GGA-PBEsol gives TiCr5 (C2/m) (in the unit cell of TiV5) (remark: without LO-TO splitting) a highest Γ-point phonon frequency of 283 cm-1.
GGA-PBEsol predicts that Ir2InGa (P4/mmm) has a frequency of the lowest Γ-point optical mode (negative values denote imaginary frequencies) of 66.96 cm-1.
HSE gives SrGeV2O8 (P-3) a calculated E_gap of 4.81 eV.
SevenNet-0 (machine-learned potential) predicts that Ca2Ge3O8 (C2/m) (remark: without LO-TO splitting) has a highest Γ-point phonon frequency of 673 cm-1.
HSE gives MoNiCu2 (P4mm) an elastic-constant Debye temperature TD of 403.2 K.
GGA-PBEsol gives Sc2YN3 (Cmcm) (remark: without LO-TO splitting) a highest Γ-point phonon frequency of 579 cm-1.
r²SCAN predicts that VO (vanadium monoxide) (P4/nmm) (remark: doubtful) has a unit-cell edge length c of 4.385 Å.
GW (G0W0@r2SCAN) gives Zn2OS (Cm) a calculated smallest valence-to-conduction band gap at the same k-point of 2.358 eV.
LAK predicts that HfZrVN3 (P63mc) has a D(E) averaged from about 0.4 eV below to about 0.4 eV above EF of 0.305 states/eV per atom.
r2SCAN-L gives Sr3ZnCuO5 (Imm2) (remark: doubtful: it includes the strain energy of another functional's geometry) a ΔEf of -2.20 eV per atom.
PET-OMAD-S (machine-learned potential) gives Nb3AlCN (P-3m1) a B0 of 193 GPa.
HSE gives MgPb2S3 (Immm) a calculated E_gap of 1.17 eV.
PET-MAD-S 1.6 (machine-learned potential) gives Ti2RhAl5 (Cmmm) a ΔEf of -0.59 eV per atom.
HSE gives MgHg3ZnTe5 (R3m) (at 6 gigapascals) a calculated E_gap of 0.90 eV.
HSE predicts that Ga2Al2Sb3As (Pmm2) (remark: doubtful: it includes the strain energy of another functional's geometry) has a ΔEf of -0.31 eV per atom.
HSE predicts that Al4Ga (I4/m) (in the unit cell of Al4Si) has a D(E) averaged from about 0.2 eV below to about 0.2 eV above EF of 0.316 states/eV per atom.
SevenNet-0 (machine-learned potential) predicts that CdSiF6 (R-3) has a Hill shear modulus of 21.15 GPa, a Young's modulus (Voigt–Reuss–Hill average) of 49.73 GPa, an elastic stiffness c11 of 48.32 GPa, an elastic stiffness c12 of -0.91 GPa, an elastic stiffness c13 of 22.44 GPa and an elastic stiffness c33 of 62.43 GPa.
HSE predicts that RhNiZn2 (P4/mmm) has an elastic-constant Debye temperature TD of 404.9 K.
LAK predicts that In4AlSb5 (I-4m2) (remark: doubtful: it includes the strain energy of another functional's geometry) has a ΔEf of -0.28 eV per atom.
DD-r2SCANH predicts that CaMg5P4 (P-3m1) (+1.6% biaxial strain in the (0001) plane) has a calculated smallest valence-to-conduction band gap at the same k-point of 3.022 eV.
GGA-PBEsol predicts that SbNbO4 (Cmc21) (-0.8% biaxial strain in the (001) plane) has a frequency of the lowest Γ-point optical mode (negative values denote imaginary frequencies) of 58.66 cm-1.
GGA-PBEsol predicts that Ba2Ge3Si (P-6m2) has a D(E) averaged from about 0.2 eV below to about 0.2 eV above EF of 0.484 states/eV per atom, a Hill shear modulus of 15.22 GPa, a Young's modulus (Voigt–Reuss–Hill average) of 41.00 GPa, an elastic stiffness c11 of 62.27 GPa, an elastic stiffness c12 of 54.31 GPa and an elastic stiffness c13 of 24.52 GPa.
revTPSS gives Sc5GaN6 (Pmmm) a calculated smallest valence-to-conduction band gap at the same k-point of 0.270 eV.
MACE-MPA-0 (machine-learned potential) predicts that Ta2GeSi3 (C2) has a ΔEf of -0.39 eV per atom.
r²SCAN predicts that MgZnGeSeS3 (P1) has a ΔEf of -0.88 eV per atom.
HSE gives InGa2P3 (P3m1) (+1.6% biaxial strain in the (0001) plane, other dimensions held) a calculated smallest valence-to-conduction band gap at the same k-point of 1.686 eV.
HSEsol gives Ca6SeS5 (P-62m) a calculated E_gap of 3.47 eV.
HSE predicts that Mg3S2Se (Immm) has a calculated smallest valence-to-conduction band gap at the same k-point of 3.217 eV.
CHGNet 0.3.0+D3(BJ) (machine-learned potential) gives Mg3Mn3Se4Te2 (P3m1) (remark: not the ground state) a frequency of the lowest Γ-point optical mode (negative values denote imaginary frequencies) of 17.22 cm-1.
MS1 gives Sc2ZnGeO6 (R-3) (remark: doubtful) a hole effective mass mh* harmonically averaged over directions of 3.114 m₀.
DFT-LDA gives Ta4Ti2C3 (P31m) (remark: doubtful: it includes the strain energy of another functional's geometry) a ΔEf of -0.67 eV per atom.
AM05 predicts that LiCa2AgI6 (R3) has a calculated E_gap of 3.06 eV.